{"compound": "ScPt2Zn2Ga2", "space_group": "R-3m", "system": "Zn(Sc)×, 28 atoms per supercell", "method": "HSE06 hybrid DFT", "density of states within about 0.4 eV of the Fermi energy [states/eV per atom]": 0.309}
{"compound": "CoC4N6", "space_group": "Pnnm", "system": "Fe substituting for Co, 1 in 4", "method": "DFT-LDA", "cell spin magnetic moment [μB]": 3, "maximum local spin moment [μB]": 0.862}
{"compound": "Hf2SiAsTe2", "space_group": "P-4m2", "system": "two-dimensional (2D) nanosheet, 2 ML", "method": "r2SCAN+D3(BJ)", "average nearest-neighbor distance [Å]": 2.777, "geometric thickness (center to center of the outermost atoms) [Å]": 16.86, "average interlayer spacing [Å]": 10.01}
{"compound": "RhZn2Ga", "space_group": "P63/mmc", "system": "(0001)-oriented surface, d_slab = 7.9 Å", "method": "DFT (PBEsol)", "remark": "doubtful", "density of states within about 0.2 eV of the Fermi energy [states/eV per atom]": 0.435}
{"compound": "Rb2KRhF6", "space_group": "Fm-3m", "system": "(110) surface, 12.6 Å film", "method": "HSE06 hybrid DFT", "average nearest-neighbor distance [Å]": 2.202, "film thickness (nucleus to nucleus) [Å]": 11.78, "shortest interatomic distance [Å]": 1.951}
{"compound": "Ta3Mo3C4N2", "space_group": "P2", "method": "r2SCAN meta-GGA", "aggregate shear-wave velocity VS [km/s]": 4.375, "Debye temperature from elastic wave velocities [K]": 655.1}
{"compound": "tetragonal SrTiO3", "space_group": "I4/mcm", "system": "H substituting for O (6-fold site), 1 in 24", "method": "HSE06 hybrid DFT", "remark": "doubtful: it includes the strain energy of another functional's geometry", "ΔE_sub [eV]": 4.47}
{"compound": "LaPt6Ga4", "space_group": "P-6m2", "method": "HSE06 hybrid DFT", "density of states within about 0.4 eV of the Fermi energy [states/eV per atom]": 0.345}
{"compound": "2H-TaS2", "system": "Rh(Ta), 1 of 8 replaced", "method": "rVV10", "ΔE_sub [eV]": 1.58}
{"compound": "TaW", "space_group": "P-1", "method": "r2SCAN+SOC", "density of states within about 0.4 eV of the Fermi energy [states/eV per atom]": 0.699}
{"compound": "Mg2Pd4Sn3", "system": "(001)-oriented slab, ~9 Å slab cut parallel to {0001} of the hexagonal parent structure, with Pb occupying the outermost Sn sites", "method": "r2SCAN meta-GGA", "workfunction [eV]": 4.32}
{"compound": "Cu3NiTe4", "space_group": "P-43m", "system": "Bi(Te), 1 of 16 replaced", "method": "r2SCAN meta-GGA", "lattice parameter a [Å]": 5.770, "average nearest-neighbor distance at the 4-coordinate dopant site [Å]": 2.636, "change in average atomic volume [%]": -0.134}